otherwise H-covered Si(001)-2×1, with one Ga atom just under the site, reaction Cl* + H* → HCl(g) (recombinative desorption) at neighbouring atoms of two dimers in one row (Si-Cl and Si-H), 2.36 nm² cell; r2SCAN+rVV10 (remark: not checked against measurements); reaction energy to the separated products: 2.41 eV
one Pt atom on a substrate-free InSe single layer with an isolated Se vacancy in the uppermost Se plane; rev-vdW-DF2 on r2SCAN+rVV10 geometries (remark: the same calculation in r2SCAN+rVV10 missed its lab check); E_bind at the most favourable binding site, free-atom reference, positive when bound: 6.73 eV; transition-state energy for penetration relative to the free atom: -3.83 eV
α-cristobalite SiO2(101) with 4.9 single silanols per nm², then modified (added HCl: 0.6 per nm²), recoil ejection of Cl from the surface, 1.63 nm² slab at 0 K, Cl launched along the outward normal from 1.59 Å below the top atom, 1 bond to substrate Si; PBEsol on r2SCAN geometries (remark: not checked against measurements); energy to remove a neutral Cl atom to infinity without relaxation: 5.28 eV
β-Ta2H [No. 21], r2SCAN-relaxed structure, a < b < c; r2SCAN with spin–orbit coupling + Boltzmann transport with a constant mean free path (remark: not checked against measurements); orbital MR (B ⊥ I, Bλ = 100 T nm, three-axis average): 0.51 %; orbital MR (B ⊥ I, Bλ = 1000 T nm, three-axis average): 18 %; orbital Δρ/ρ (B ∥ I, three-axis average, Bℓ = 100 T nm): 0.18 %; orbital Δρ/ρ (B ∥ I, three-axis average, Bℓ = 1000 T nm): 7.3 %
unimolecular decomposition SeF5⁻ → F + SeF4⁻ in vacuum; ωB97M-V//ωB97X-D3(BJ) (remark: not checked against measurements); dissociation energy at 0 K: 4.15 eV
aqueous-phase scission of the aluminum–nitrogen bond in Al(OH)2(H2O)-NHAl(OH)2(H2O) (a molecular model for AlN) by HCl, extra explicit H2O: 3, etchant: 1 mol/L, preassociated, pathway: metal binds incoming ligand first; B3LYP-D4/C-PCM (remark: this method missed its lab check; the metal has fewer neighbors than in many solids, so may react far more easily than its film; the metal may hold too few waters; ωB97M-V's barriers on metals are below measured ones; forms with a further bridge, which can be much lower, were left out); Gibbs free energy at 25 °C of the upper point relative to the lower point (points taken from the ωB97M-V barrier): 55.6 kJ mol⁻¹
rutile TiO2 with 2 Al for Ti and 1 O vacancy in 16 formula units, lowest arrangement found, (101) film at -2% biaxial strain, space group P1, the ideal rutile cell's axes; PBEsol on r2SCAN+rVV10 geometries (remark: not checked against measurements; the rutile cell can't hold a distortion that may lower it; for one orientation of the dopants); average Born effective charge of O along the a axis: -2.81 e; bb component of the Born effective charge tensor averaged over O sites: -2.77 e; ⟨Z*cc⟩ of O: -3.42 e
diamond cubic Si [Fd-3m], Ga on Si's site next to Sn on Si's site, charge 0, spin 1/2, about C3v symmetry, nucleus: Si with 4 Si at 2.35 to 2.36 Å, 5.97 Å from the atom with the most spin, mean of 3 alike; HSE06 hybrid DFT (remark: probably depends on the cell's size; the isotropic part lacks core polarization); weakest principal silicon-29 hyperfine coupling: -3.40 MHz; ²⁹Si principal hyperfine coupling constant (intermediate in magnitude): -3.77 MHz; silicon-29 hyperfine interaction along the principal axis of strongest coupling: -17.3 MHz
the reaction Ru(chd)(CO)3* + O* → Ru(chd)(CO)2* + CO2* on Ru(0001) precovered with 7.5 O per nm², 1.59 nm² cell, chd: 1,3-cyclohexadiene; rev-vdW-DF2 (remark: the barrier may be too low, as DFT didn't follow the whole path; DFT didn't follow the whole path); d(Ru–C) at the transition state for the bond being cleaved: 2.99 Å; C–O distance in the transition state, forming bond: 1.70 Å; abs(ν_imag) at the TS, rigid slab: 512 cm^-1; total net Bader charge of the adsorbed species in the TS geometry: -1.21 e; ΔE_ZPE‡ for the forward reaction: -0.04 eV
wurtzite GaN containing 8.33 at.% lanthanum relative to total cations, σ = 0, Ga44La4N48 SQS (one configuration), homogeneous P reversal, wurtzite → h-BN-like → inverted wurtzite; r2SCAN+rVV10; transition-state volume per cation: 23.79 Å^3; c/a at the transition state: 1.427; calculated VBM–CBM gap (at the transition state): 1.7 eV
gas-phase dissociative electron attachment e⁻ + Li(Me-amd) → Li⁻ + Me-amd, Me-amd: N,N'-dimethylacetamidinato; CCSD(T)//ωB97X-D3(BJ) (remark: not checked against measurements); thermochemical threshold at 0 K: 3.23 eV
HfF4(100) surface with one added formula unit of HfF4, reaction Hf* + 4 F* + H(Me2amd)(g) → HfF3(Me2amd)(g) + HF(g) (Me2amd = N,N'-dimethylacetamidinate) at the added Hf atom (originally bonded to 6 F), surface area of 1.52 nm² per cell; rev-vdW-DF2//r2SCAN+rVV10 (remark: r2SCAN+rVV10 missed its lab check on which materials etch); overall reaction energy, normalized per atom removed: 1.63 eV
am-HfO2 with a surface OH concentration of 6.7 per nm², Hf atom (bonded to 4 F, and to 3 O of the surface) of intact adsorbed HfF4, θ = 0.84 nm⁻²; PBEsol ΔSCF on r2SCAN+rVV10 geometries (remark: its lab check passed, but had no case like this; one small patch, and a learned potential made the glass; its calibration, in a metal, may not carry over; less sure for a transition metal in a compound); Hf 4f7/2 BE (vs. E_vac of the adsorbate-free surface, one-point calibration to experiment): 21.53 eV
gaseous CoCp(CNMe), name: (cyclopentadienyl)(methyl isocyanide)cobalt; PBE0-D3(BJ)//ωB97X-D3(BJ); vertical IE: 6.17 eV
W/TaN/W via interface, bcc W(110) on both sides, with 7 atomic planes of Ta-terminated rock-salt TaN(111), stack listed bottom to top, 6:5:6 surface unit cells, maximum strain 1.3%, twist between close-packed rows of successive crystals 19° then 19°; r2SCAN meta-GGA (remark: an idealized interface); Bader charge per area on the lower W (positive = electron loss): -2.6 e/nm²; TaN net Bader charge per unit interface area: 5.2 e/nm²; net sheet charge density of the upper W (Bader partitioning): -2.6 e/nm²
reaction MoCp(CO)2(NO)(g) → Mo(s) + 3/2 C2H2(g) + HCN(g) + 3 CO(g) + 1/2 H2(g); rev-vdW-DF2 (remark: this method missed its lab check, putting depositions too far uphill); electronic energy of reaction: 6.45 eV; reaction free energy at 200 °C with each gas at 1 bar: 2.31 eV; reaction free energy at 300 °C with each gas at 1 bar: 1.55 eV; reaction free energy at 400 °C with each gas at 1 bar: 0.79 eV
antipolar Pbca phase of ZrO2 with 3.12% Ge substitution on the cation sublattice, fully relaxed, single Zr31GeO64 SQS; DFT (PBEsol) (remark: not checked against measurements); shortest pseudocubic lattice parameter: 5.018 Å; bpc (apc ≤ bpc ≤ cpc): 5.064 Å; longest edge of the pseudocubic cell: 5.234 Å
amorphous oxide with a metal composition of In:Ga:Zn = 1:1:4, In atom (bonded to 5 O at 2.07 to 2.22 Å), undefected host, quenched structure no. 2; HSE06 on r2SCAN geometries (remark: such values missed their lab check, which had only other elements; a learned potential made the glass); ¹¹⁵In nuclear quadrupole coupling constant (C_Q): 208 MHz
low-density a-InGaZnO4 (ρ = 4.75 g/cm³), Ga atom (bonded to 4 O; 2.87 Å from the defect) at interstitial H (charge +1; as a hydroxyl; nearest metals Ga at 2.6 Å, In at 2.8 Å, Ga at 2.9 Å, Zn at 3.0 Å and Zn at 3.4 Å); HSE06 on r2SCAN geometries (remark: such values missed their lab check; a learned potential made the glass); ⁷¹Ga C_Q: 20.9 MHz
free-standing α-Al2O3(01-12) thin film (corundum, R-3c, 8 cation layers), clean slab, indexed to a 4.8 × 4.8 × 13.0 Å bulk cell; one-shot HSE06 on r2SCAN+rVV10 orbitals and geometries (remark: not checked against measurements; the k-mesh can miss a band edge); electron affinity from the bulk CBM, averaged over both surfaces: -0.04 eV
second transition state in the aqueous cleavage of the Si-Si bond of Si(SiH3)F2-SiH3 (a cluster model of silicon) by water, 3 further explicit waters, in pure water, associative path; at this point: Si-Si breaks; ωB97M-V/SMD//B3LYP-D4; Si-Si WBO (bond to leaving group): 0.13; intrinsic atomic orbital partial charge on the central silicon atom: 1.58 e; IAO atomic charge on the departing Si atom: -0.27 e
Mo2C [No. 60], substitutional Cu on the Mo site, Δμi ≤ 0 and vacancy E_f ≥ 0 as the only bounds on the rich limits, no limits from other compounds; RPBE on r2SCAN geometries (remark: not checked against measurements); Cu impurity formation energy in the Mo-rich limit, referenced to bulk Cu: 1.68 eV; Cu impurity formation energy in the C-rich limit, referenced to bulk Cu: 1.40 eV
gas-phase dissociative ionization e⁻ + ScCl2(SMe) → ScCl(SMe) + Cl⁺ + 2 e⁻; CCSD(T)//ωB97X-D3(BJ) (remark: not checked against measurements); thermochemical threshold at 0 K: 18.48 eV
1,2,4-triazole adsorbed on 4H-SiC(0001), with one OH on each top Si atom, coverage 1.02 per nm², intact; r2SCAN+rVV10 (remark: an idealized termination); smallest H-acceptor separation among surface-donated O-H···N hydrogen bonds: 1.73 Å; largest N-H bond length change upon adsorption: 0.017 Å; largest C-N bond length change upon adsorption: -0.007 Å; largest change in N-N bond length on adsorption: -0.004 Å
bare TiN(100) slab, reaction Ru(EtCp)2 → C14H17Ru* + H* (by C-H scission, on the surface's metal atoms; Ru(EtCp)2 = bis(ethylcyclopentadienyl)ruthenium) at a full inhibitor layer of N,N-dimethylaniline (bound by PhNMe2 → C8H10N* + ½ H2; 2.2 per nm²), less one molecule per cell,, A = 1.78 nm² per cell; r2SCAN+rVV10 (remark: not checked against measurements; a higher saddle may lie on the way; an unconfirmed saddle; its electronic state is in doubt); transition-state energy relative to the separated reactants: 1.22 eV; ETS − EIS, with the adsorbed state as initial state (IS): 2.58 eV; inhibitor-induced shift in transition-state energy (inhibited minus uninhibited surface, each at its best site): 0.89 eV
gaseous Rh(OH)2, name: dihydroxorhodium; ωB97X-D3(BJ); Rh partial atomic charge (Hirshfeld): 0.49 e; Hirshfeld charge per hydroxo ligand: -0.25 e; Hirshfeld spin on Rh: 2.38; spin population on each coordinated hydroxide from Hirshfeld analysis: 0.31
beta-Ga2O3, oxygen divacancy, O sites with 3 Ga ligands, mean bond length 1.91 Å, and 4 Ga ligands, mean bond length 2.01 Å, net spin moment 1 μB when the charge is +3 and 0 μB when it is +2, metastable geometry at charge +2; r2SCAN meta-GGA (remark: one charge is never the lowest (negative U); the pair isn't bound at some charges; the host also self-traps holes; such energies were too low in their lab check); vertical excitation energy from the VBM to the defect level, initial charge state +3: 2.12 eV
polar o-phase (Pca21) HfO2 (001) film with 6 layers of metal ions and vacuum on both sides, polar axis c, 1×2 cell, with 2 × (OH⁻ added on the positive face and H⁺ added on the negative face), doped with 1 Nb for Hf and 1 N for O per 52 Å² cell, dopants in the middle layers; r2SCAN+rVV10 (remark: not checked against measurements); solution energy (taking up monoclinic NbON and giving off monoclinic HfO2): 0.563 eV per Nb
isolated neutral P–I diatomic system, lowest-energy electronic solution found, vs. two non-interacting atoms; scalar-relativistic CCSD(T) (remark: not checked against measurements); V(r = 0.45 Å): 1963.6 eV; V(r = 0.5 Å): 1469.9 eV; V(r = 0.6 Å): 880.2 eV; V(r = 0.7 Å): 533.2 eV; V(r = 0.8 Å): 331.0 eV; V(r = 0.9 Å): 215.0 eV
otherwise bare Si(001)-2×1 with a single-atomic-layer Ge termination, reaction GeH2* → GeH* + H* (decomposition of an adsorbed fragment; the group's H moves to a surface Ge atom that is two bonds from its site) bridging the two atoms of one dimer (Ge and Ge), A = 2.36 nm² per surface cell; transition-state theory on rev-vdW-DF2//r2SCAN+rVV10 (remark: r2SCAN+rVV10 missed its lab check on barriers; a lower path may exist; a state with two lone dangling bonds may have a lower, spin-polarized form); log10 of the rate coefficient for crossing the barrier, in s⁻¹, at 400 °C: 7.2; log10 of the rate coefficient for crossing the barrier, in s⁻¹, at 600 °C: 8.5; log10 of the rate coefficient for crossing the barrier, in s⁻¹, at 800 °C: 9.4; log10 of the rate coefficient for crossing the barrier, in s⁻¹, at 1000 °C: 10.0
single Cl-for-Zr substitution in a free-standing monolayer of beta-ZrNCl; dielectric-dependent range-separated hybrid r2SCAN (remark: the same atoms are lower as another defect; such values missed their lab check); charge-state transition level (-/2-) referenced to the VBM: 3.38 eV; charge-state transition level (-/2-) under the CBM: 0.50 eV; vacuum-aligned ε(-1/-2): -4.59 eV
unsupported 6-cation-layer Hf0.5Zr0.5O2 (100) slab cleaved from the centrosymmetric orthorhombic Pbcn phase, orientation given for a 4.9 Å × 5.7 Å × 5.2 Å cell, alternating hafnium and zirconium planes, biaxial strain ε = -1.5%, bare surfaces; one-shot HSE06 on r2SCAN+rVV10 orbitals and geometries (remark: not checked against measurements; it may have no barrier to the lower form; only metastable; the k-mesh can miss a band edge); EEA from the bulk CB edge on the high-vacuum-level side of the film: 2.60 eV; Eea relative to the bulk conduction-band edge (face with the lower vacuum energy): 2.17 eV